{"formula": "LiMnO2 (lithium manganese(III) oxide)", "sg": "Pmmn, No. 59", "xc": "r2SCAN+U", "distance to the next valence band of its spin [eV]": 0.45}